Simulation summary

We ran HSE06 on Y2MnN3 in Immm, orthorhombic and found that its calculated band gap Eg is 1.12 eV.